4H-SiC (P63mc), Si on C's site next to vanadium (V, which isn't a vacancy) on Si's site, 4H polytype, charge -1, spin 1, on the quasi-cubic site of C and the quasi-cubic site of Si, about C3v symmetry, nucleus: V with 4 C at 2.00 to 2.42 Å and 4 Si at 2.28 to 2.65 Å, part of the defect and with the most spin by HSE06 (remark: transition-metal guests' couplings missed their lab check; the orbital term is left out, and may be large) → principal ⁵¹V hyperfine value (smallest in size) 22.2 MHz, principal ⁵¹V hyperfine value (middle in size) -95.9 MHz, principal ⁵¹V hyperfine value (largest in size) -95.9 MHz, core-polarization part of the isotropic ⁵¹V hyperfine coupling -209 MHz